## Cu₂RuS₃ [Pca2₁]
r²SCAN+rVV10 results
heat of formation: -0.42 eV/atom

## Ni₇Ge [Fm3̄m]
DFT (r2SCAN) results
heat of formation: -0.10 eV/atom

## Y₂ScNi₂Bi₅ [C2/m]
r²SCAN+rVV10 results
heat of formation: -0.65 eV/atom

## BaCrO3 [P4/mbm]
DFT (r2SCAN) results
heat of formation: -2.58 eV/atom

## Cu₂AsF [P2₁]
r²SCAN+rVV10 results
heat of formation: -0.63 eV/atom

## vanadium(III) nitride (VN) [P6₃/mmc]
DFT (r2SCAN) results
heat of formation: -1.31 eV/atom
experiment: VN (Fm-3m): formation enthalpy -217.2 kJ/mol (298 K)

## Lu₆CdSnO₁₂ [R3]
DFT (r2SCAN) results
heat of formation: -3.26 eV/atom

## Y3GeTaCl5 [P21/m]
r²SCAN+rVV10 results
heat of formation: -1.71 eV/atom

## KBa2Be2(BC4O12)(CO3)2 [C2]
hybrid DFT (HSE06) results
heat of formation: -2.04 eV/atom

## TaFeAs₂ [Pnma]
r²SCAN+rVV10 results
heat of formation: -0.36 eV/atom

## YNiZn₄ [P6̄m2]
DFT (r2SCAN) results
heat of formation: -0.38 eV/atom

## CsNa₂YAl₂V₈Si₁₄O₄₆ [P1]
r²SCAN+U+rVV10 results
heat of formation: -2.89 eV/atom

## BaVC [P4/nmm]
DFT (r2SCAN) results
heat of formation: -0.17 eV/atom

## IrPtSnSiSb [P2₁]
r²SCAN+rVV10 results
heat of formation: -0.53 eV/atom

## SrLa2ZnO5 [I4/mcm]
DFT (r2SCAN) results
heat of formation: -3.04 eV/atom

## LiTiV2S4 [P-3m1]
DFT (r2SCAN) results
heat of formation: -1.43 eV/atom

## Sr₂₇Se₂₀S₆ [R3̄m]
r²SCANh results
heat of formation: -2.38 eV/atom

## ZrNiAg₂ [P2₁/m]
DFT (r2SCAN) results
heat of formation: -0.20 eV/atom

## ZrRu2O5 [Pmn21]
DFT (r2SCAN) results
heat of formation: -1.97 eV/atom

## Ba₂LaTi₃H₃O₆ [P6₃/mmc]
DFT (r2SCAN) results
heat of formation: -2.47 eV/atom

## Sc₂Ta₃Ir₅ [Pmma]
DFT (r2SCAN) results
heat of formation: -0.80 eV/atom

## SrSc2SiO6 [P21/c]
DFT (r2SCAN) results
heat of formation: -3.47 eV/atom

## NiTiTe₄ [P2/m]
r²SCAN+rVV10 results
heat of formation: -0.40 eV/atom

## ZrNiCu₂ [Pmmn]
DFT (r2SCAN) results
heat of formation: -0.23 eV/atom

## Ba₂La₂NiAs₄ [P2₁/c]
DFT (r2SCAN) results
heat of formation: -1.34 eV/atom

## GaC₃ [R3̄m]
DFT (r2SCAN) results
heat of formation: 0.32 eV/atom

## FeSnSe₂O₆ [P1]
r²SCAN+U+rVV10 results
heat of formation: -1.09 eV/atom

## FeCoP [P6̄2m]
DFT (r2SCAN) results
heat of formation: -0.42 eV/atom

## MnB₃ [P6̄m2]
DFT (r2SCAN) results
heat of formation: -0.17 eV/atom

## Hf4S5 [Pca21]
r²SCAN+rVV10 results
heat of formation: -1.72 eV/atom

## Co3Ga [Fm-3m]
DFT (r2SCAN) results
heat of formation: -0.08 eV/atom

## ZnGa2Se4 [P21/m]
r²SCAN+rVV10 results
heat of formation: -0.68 eV/atom